DFT results

rev-vdW-DF2 gives the reaction Ru(dmbd)* → Ru(CH3C(CH2)C(CH2)CH2)* + H* on Ru(10-15) (dmbd: 2,3-dimethylbutadiene) (remark: this method puts whole depositions too far uphill) a ΔE<sub>r</sub> (each adsorbed species calculated separately) of -0.60 eV.
r2SCAN+rVV10//rev-vdW-DF2 gives SiBr(CH<sub>3</sub>)<sub>3</sub>(ads) → Si(CH<sub>3</sub>)<sub>3</sub>(ads) + Br(ads) on the W(110) surface (remark: not checked against measurements) a ΔE<sub>r</sub> (each adsorbed species calculated separately) of -1.99 eV.
r2SCAN+rVV10//rev-vdW-DF2 gives the reaction SiH2OH* → SiH2* + OH* on Si-terminated tetragonal WSi2(112) (remark: not checked against measurements) a ΔE<sub>r</sub> (each adsorbed species calculated separately) of -0.41 eV.
RPBE//rev-vdW-DF2 predicts that CH<sub>3</sub>CH<sub>2</sub>C(ads) → CH<sub>3</sub>CHC(ads) + H(ads) on the Co(0001) surface (remark: not checked against measurements) has a ΔE<sub>r</sub> (each adsorbed species calculated separately) of 0.24 eV.
rev-vdW-DF2//r2SCAN+rVV10 gives the etch step Cl2(g) → 2 Cl (each on 3 Pd) (Cl2 breaking its Cl-Cl bond) on pristine Pd(111) surface (1.05 nm² supercell) (remark: not checked against measurements; its electronic state is in doubt) a reaction energy from the separated reactants to the product of -3.45 eV.
RPBE//rev-vdW-DF2 predicts that the reaction Ir(MeCp)(chd)* + O* → Ir(cyclo[CH2CHCHCHCHCH])(MeCp)* + OH* on Ir(111) (chd: 1,3-cyclohexadiene) (remark: this method puts whole depositions too far uphill) has a ΔE<sub>r</sub> (each adsorbed species calculated separately) of -1.00 eV.
RPBE//rev-vdW-DF2 gives the transfer of one hydrogen atom from adsorbed MoO(NH)Cl to the Mo/N-terminated β-Mo<sub>2</sub>N(001) surface to leave adsorbed MoONCl (remark: this method puts whole depositions too far uphill) a ΔE<sub>r</sub> (each adsorbed species calculated separately) of -0.25 eV.
RPBE//r2SCAN+rVV10 gives the reaction Cl* + H* → HCl(g) (recombinative desorption) with one atom from each of two neighbouring top atoms that aren't dimerised (SiH-Cl and GeH-H) on otherwise H-covered Si(001)-2×1 (2.36 nm² cell) (remark: not checked against measurements) a reaction energy ΔE<sub>r</sub> to the isolated products of 0.28 eV, a ΔE<sub>rxn</sub> (adsorbed products, before desorption) of 0.34 eV and a desorption energy of the gas-phase product of -0.07 eV.
RPBE//rev-vdW-DF2 predicts that ligand detachment on Al-terminated Al<sub>3</sub>Ti(110) (Al(N(CH<sub>3</sub>)<sub>3</sub>) → Al + N(CH<sub>3</sub>)<sub>3</sub>, all species adsorbed) (remark: this method puts whole depositions too far uphill) has a ΔE<sub>r</sub> (each adsorbed species calculated separately) of -0.02 eV.
optB88-vdW//r2SCAN+rVV10 gives the reaction MoO2Cl2 → MoO2Cl* + Cl* at a full inhibitor layer of aniline (bound by aniline → aniline*; 0.9 per nm²) on a-Al<sub>2</sub>O<sub>3</sub> with 7.2 F/nm² (surface cell area 1.11 nm²) (remark: not checked against measurements; in the adsorbed product the ligand only bridges to the surface; one patch of a glass that a learned potential made; the slab has a lower form) a reaction energy to the adsorbed products, relative to the separated reactants of -0.56 eV.
rev-vdW-DF2//r2SCAN+rVV10 gives the reaction Ta(NMe2)5 → C10H29N5Ta* + H* (by C-H scission, with the H going to the surface's N; Ta(NMe2)5 = pentakis(dimethylamido)tantalum) on bare TiN(100) slab (surface cell area 1.16 nm²) (remark: not checked against measurements) a reaction energy to the adsorbed products, relative to the separated reactants of -0.73 eV.
rev-vdW-DF2//r2SCAN+rVV10 gives the etch step (*O)3SiF + HF(g) + H2O(g) → (*O)2SiF2 + *OH + H2O(g) (HF breaking the Si-O back bond, with H2O as the proton's relay) on amorphous SiO<sub>2</sub> with a free OH density of 1.4 nm⁻² (at the Si atom initially bonded to one F (1.58 Å) and three O (1.62, 1.64, 1.66 Å), 1.66 Å bond cleaved, 1.45 nm² surface cell) (remark: not checked against measurements; one patch of a glass that a learned potential made; one site of one small amorphous model; other bonds change too; the surface is metastable, as it has a lower form) a net energy change from isolated reactants to isolated products of -1.63 eV and a desorption energy E<sub>des</sub> of the volatile product of 0.49 eV.
ωB97M-V//r2SCAN+rVV10 predicts that the reaction O-H* + Hf(NMe2)4 → O-Hf(NMe2)3* + HNMe2 (Hf(NMe2)4 = tetrakis(dimethylamido)hafnium) at a full inhibitor layer of butylphosphonic acid (bound by BuPO3H2 + OH* → PC4H10O3* + H2O; 3.3 per nm²) on a-HfO<sub>2</sub> (6.7 OH/nm²) (surface cell area 1.19 nm²) (remark: not checked against measurements; one patch of a glass that a learned potential made) has a reaction energy to the adsorbed products, relative to the separated reactants of 0.83 eV and an E(separated products) − E(separated reactants) of -0.26 eV.
RPBE//rev-vdW-DF2 predicts that the reaction cyclo[C(CH3)CH2CHCHCHCH]* → PhMe* + H* on Mo(110) (remark: not checked against measurements) has a ΔE<sub>r</sub> (each adsorbed species calculated separately) of -0.98 eV.
optB88-vdW//rev-vdW-DF2 predicts that the elementary step N(CH<sub>3</sub>)<sub>2</sub>* + * → CH<sub>3</sub>NCH<sub>2</sub>* + H* on C54-TiSi<sub>2</sub>(111) with Si termination (remark: not checked against measurements) has a ΔE<sub>r</sub> (each adsorbed species calculated separately) of 0.15 eV.
HSE06-D3(BJ)//r2SCAN+rVV10 gives the ligand transfer F* + Zn(C2H5)2 → C2H5* + ZnF(C2H5), which hands C2H5 to a top Zn atom (originally bonded to 4 F and 1 O) on fluorinated w-ZnO(10-10) (11.9 F/nm²) (1.34 nm² supercell) (remark: not checked against measurements; other bonds change too; the surface is metastable, as it has a lower form) an energy of reaction between the separated reactants and the separated products of 0.29 eV, a ΔE<sub>rxn</sub> (separated reactants → adsorbed products, before desorption) of -0.42 eV and a desorption energy of the volatile product of 0.71 eV.
RPBE//rev-vdW-DF2 predicts that the decomposition of surface-bound Al(CH<sub>3</sub>)<sub>2</sub>I to surface-bound Al(CH<sub>3</sub>)I and CH<sub>3</sub> on aluminum-terminated Al<sub>3</sub>Ta(110) (remark: this method puts whole depositions too far uphill) has a ΔE<sub>r</sub> (each adsorbed species calculated separately) of 0.07 eV.
rev-vdW-DF2 predicts that the dissociation of adsorbed OH into adsorbed H and O on Si-terminated tetragonal MoSi<sub>2</sub>(112) (remark: not checked against measurements) has a ΔE<sub>r</sub> (each adsorbed species calculated separately) of -0.08 eV.
rev-vdW-DF2 gives the reaction SiH3I* → SiH3* + I* on Si-terminated NbSi2(10-12) (remark: not checked against measurements) a ΔE<sub>r</sub> (each adsorbed species calculated separately) of -1.44 eV.
r2SCAN+rVV10 predicts that the reaction O-H* + HfCl4 → O-HfCl3* + HCl on amorphous Si<sub>2</sub>N<sub>2</sub>O (1.7 NH<sub>2</sub>/nm², 3.4 OH/nm², 3.4 NH/nm²) (surface cell area 1.18 nm²) (remark: not checked against measurements; its edge-sharing tetrahedra may be unusually reactive; one patch of a glass that a learned potential made; the slab has a lower form) has an E(separated products) − E(separated reactants) of -0.35 eV.
RPBE//rev-vdW-DF2 predicts that dissociation of adsorbed Rh(cyclo[CH<sub>2</sub>CHCHCHCHCH]) into Rh* and cyclo[CH<sub>2</sub>CHCHCHCHCH]* on Rh(211) (remark: this method puts whole depositions too far uphill) has a ΔE<sub>r</sub> (each adsorbed species calculated separately) of 0.08 eV.
rev-vdW-DF2 predicts that cyclo[CH(SiCl<sub>3</sub>)CHCHCHCH]* to cyclo[CH(SiCl<sub>2</sub>)CHCHCHCH]* + Cl* over Ni-terminated δ-Ni<sub>2</sub>Si(100) (axes b < a < c) (remark: not checked against measurements) has a ΔE<sub>r</sub> (each adsorbed species calculated separately) of -1.19 eV.
r2SCAN+rVV10 gives the reaction N-H* + HfI4 → N-HfI3* + HI on AlN(0001), with NH2 on three in four of the top Al atoms and NH3 on the rest (1.00 nm² cell) (remark: not checked against measurements; the adsorbed by-product has given its proton to another atom; the polar slab has an unscreened field) a reaction energy to the adsorbed products, relative to the separated reactants of -1.56 eV and an E<sub>des</sub> of the gaseous product of 0.46 eV.
optB88-vdW//rev-vdW-DF2 gives the reaction Al(acac)* → Al* + acac* on Al-terminated θ-CuAl2(001) precovered with 10.9 O per nm² (1.46 nm² cell, acac: acetylacetonate) (remark: this method puts whole depositions too far uphill; the surface itself rearranges; the layer rearranges into a lower form than its reference; the layer has a lower arrangement that the search missed; may include a further rebuilding of the surface) a ΔE<sub>r</sub> (each adsorbed species calculated separately) of -0.64 eV.
r2SCAN on r2SCAN+rVV10 geometries predicts that the reaction Si-O + H2O → Si-OH + H-O of one molecule with one Si-O bond in amorphous CaMgSi2O6 (at one 1.7 Å bond picked for a low transition state, with the attacked Si bonded to 5 O, and the leaving O to 2 Si at an angle of 126° to the bond) (remark: the same calculation in r2SCAN+rVV10 missed its lab check on reaction energies; a learned potential made the glass; other bonds change too; the search is unsure in glasses with a metal) has an energy of the product minus that of the free molecule plus the empty glass of -0.65 eV.
optB88-vdW//rev-vdW-DF2 gives CH<sub>2</sub>CHCH<sub>2</sub>* → CH<sub>2</sub>CHCH* + H* on Si-terminated CoSi<sub>2</sub>(111) with 16.1 Si/nm² preadsorbed (supercell area of 1.12 nm²) (remark: not checked against measurements) a ΔE<sub>r</sub> (each adsorbed species calculated separately) of 0.10 eV.
HSE06-D3(BJ)//r2SCAN+rVV10 gives the reaction H* + H* → H2(g) (recombinative desorption) at neighbouring atoms of two dimers in one row (Si-H and Si-H) on H-covered Si(001)-2×1 with one Sn atom in place of the first atom's dimer partner (2.36 nm² supercell) (remark: not checked against measurements) a reaction energy ΔE<sub>r</sub> to the isolated products of 2.34 eV, a ΔE<sub>rxn</sub> (adsorbed products, before desorption) of 2.26 eV and a desorption energy of the gas-phase product of 0.08 eV.
RPBE//rev-vdW-DF2 gives the TaN(10-11) surface reaction COOH* → CO<sub>2</sub>* + H* (ε phase, N-terminated slab) (remark: not checked against measurements) a ΔE<sub>r</sub> (each adsorbed species calculated separately) of -0.97 eV.
r2SCAN+rVV10//rev-vdW-DF2 predicts that CCCCC* → CCC* + C2* on Si-terminated RhSi(011) (MnP-type, b < a < c) (remark: not checked against measurements) has a ΔE<sub>r</sub> (each adsorbed species calculated separately) of 0.78 eV.
RPBE//r2SCAN+rVV10 gives the reaction CH3* + H* → CH4(g) (recombinative desorption) at a threefold atom at the trench's edge and the dimer atom that it bears (Ga-CH3 and As-H) on otherwise pristine GaAs(001)-(2×4)β2 (2.55 nm² supercell) (remark: not checked against measurements; the surface rearranged as it relaxed) a reaction energy ΔE<sub>r</sub> to the isolated products of -0.53 eV, a ΔE<sub>rxn</sub> (adsorbed products, before desorption) of -0.39 eV and a desorption energy of the gas-phase product of -0.15 eV.
RPBE//rev-vdW-DF2 predicts that the dissociation of adsorbed HF into adsorbed F and H on the Al-terminated γ-TiAl(110) surface (remark: not checked against measurements) has a ΔE<sub>r</sub> (each adsorbed species calculated separately) of -1.44 eV.
r2SCAN+rVV10//rev-vdW-DF2 predicts that SiF* dissociation to F* and Si* on NiSi(111) with mixed Ni/Si termination (remark: not checked against measurements) has a ΔE<sub>r</sub> (each adsorbed species calculated separately) of -0.47 eV.